First-principles data

With HSE06 on r2SCAN geometries, we obtain for an O atom (bonded to 3 In and 2 Zn at 2.00 to 2.45 Å) in amorphous In-Ga-Zn oxide (In:Ga:Zn = 3:2:1) (defect-free, quenched sample 2) (remark: such values missed their lab check; a learned potential made the glass) a NQCC C_Q for ¹⁷O of 1.19 MHz.

Calculations on a Zn atom (bonded to 4 O at 1.87 to 2.11 Å) in a-InGaZnO (In:Ga:Zn = 5:1:6) (pristine, quenched model 3) with r2SCAN with semicore states (remark: such values missed their lab check; a learned potential made the glass) yield a C_Q(⁶⁷Zn) of -20.8 MHz.

With r2SCAN+rVV10, we obtain for wurtzite AlN with Hf on 2.08% of the cation sites and C on 2.08% of the anion sites (stress-free, one quasi-random Al47HfCN47 cell, single domain) (remark: not checked against measurements) a C$_{11}$ of 400 GPa, a C$_{12}$ of 144 GPa, a C$_{13}$ of 109 GPa, a C$_{33}$ of 369 GPa and a C$_{44}$ of 123 GPa.

With r2SCAN+rVV10, we obtain for the band of the rock of SiH3 bonded to Si (2 modes per cell) at the reacting site after the step Si2H6(g) → Si2H5* + H* (at two bonded surface atoms (bare Si and bare Si)) on otherwise H-covered Si(110) (1.3 nm² cell) (remark: the product may have lower forms) an intensity-weighted band centre (harmonic) of 511 1/cm.

Calculations on the 8-formula-unit CaTiO$_3$ perovskite supercell with 4 Y substituted for Ca and 4 Al for Ti (one SQS supercell relaxed to zero stress, P1 symmetry, pseudocubic a ≤ b ≤ c) with r2SCAN+rVV10 (remark: not checked against measurements; the perovskite cell's tilts and polarity may come from its cation order; the cell is polar, so this may be a frozen ferroelectric's response; includes local shifts around the defects) yield an ionic contribution to the polarization based on formal charges of 1.3 μC/cm2.

Calculations on an O atom (neighbours In at 2.15 Å (which has 6 O), In at 2.22 Å (6 O), Zn at 2.26 Å (3 O), In at 2.45 Å (5 O), In at 2.46 Å (6 O); 2.69 Å from the defect) at an O vacancy holding one H (charge 0; as H on metal; the missing O was bonded to 1 In and 2 Zn; nearest metals Zn at 1.3 Å, Zn at 2.1 Å, In at 2.1 Å, Ga at 3.1 Å and Zn at 3.7 Å) in reduced-density amorphous InGaZnO$_4$ (ρ = 5.53 g cm⁻³) with HSE06 on r2SCAN geometries (remark: not checked against measurements; a learned potential made the glass; it may ionize in a larger cell; this form is never the stable one in HSE06) yield an isotropic ¹⁷O hyperfine constant a$_{iso}$ of -155 MHz, a ¹⁷O hyperfine tensor eigenvalue closest to zero of -137 MHz, a principal ¹⁷O hyperfine coupling constant of intermediate magnitude of -138 MHz and a principal ¹⁷O HFCC (largest in magnitude) of -190 MHz.

Calculations on intermetallic La$_3$Al (No. 221) (r2SCAN-optimized geometry) with LAK + Boltzmann transport with a constant relaxation time (remark: the same calculation in r2SCAN missed its lab check on Hall coefficients for a constant mean free path; the lattice has imaginary phonons at 295 K in one or more functionals) yield a low-field Hall coefficient R$_0$ at T = 295 K of -1.16 ×10⁻¹⁰ m³/C.

With PBEsol, we obtain for a single Ta adatom at a close-packed step on vicinal W(110) (remark: the same calculation in r2SCAN+rVV10 missed its lab check on barriers) an E$_d$ on the upper terrace (hop mechanism) of 0.783 eV, a step-edge diffusion barrier (hopping along the step's foot) of 0.782 eV, a barrier for adatom descent by rolling over the step edge, from the upper-edge site of 2.091 eV, an E$_{ES}$ (hopping), descent saddle relative to terrace saddle of 1.776 eV, an E$_a$ for step descent by exchange (initial state at the upper step edge) of 1.304 eV and an Ehrlich-Schwoebel (ES) barrier, exchange mechanism, as descent saddle minus terrace saddle of 0.990 eV.

Calculations on the gas-phase dissociative ionization e⁻ + TaCl2(OEt) → TaCl(OEt)⁺ + Cl + 2 e⁻ with PBE0-D3(BJ)//ωB97X-D3(BJ) (remark: not checked against measurements; a ground state's spin is unsure) yield a thermodynamic energy threshold E$_{thr}$ at 0 K of 11.71 eV.

Calculations on the reaction Rh(SiH$_3$)(CO)$_4$(g) + e⁻ → Rh(SiH$_3$)(CO)$_3$⁻(g) + CO⁺(g) + e⁻ with r2SCAN-D4//ωB97X-D3(BJ) (remark: not checked against measurements) yield a thermodynamic energy threshold E$_{thr}$ at 0 K of 12.92 eV.

Calculations on the reaction Ru(EtCp)2(g) + 14 NH3(g) → Ru(s) + 14 HCN(g) + 23 H2(g) with ωB97M-V with measured sublimation enthalpies (remark: this method missed its lab check) yield a ΔH$_r$ at 298 K of 26.39 eV.

Calculations on wurtzite-type ZnO with Mg substituting 50% of the cations in c-axis-oriented columns (variable-cell relaxation to zero stress, Zn$_{24}$Mg$_{24}$O$_{48}$ supercell, single-domain state) with r2SCAN (remark: the same calculation in r2SCAN+rVV10 missed its lab check) yield a piezoelectric strain coefficient d$_{33}$ of 15.4 pm/V, a piezoelectric strain coefficient d$_{31}$ of -6.9 pm/V, a piezoelectric strain coefficient d$_{15}$ of -9.5 pm/V and an effective thin-film piezoelectric constant d33,f, clamped in plane, along c of 7.82 pm/V.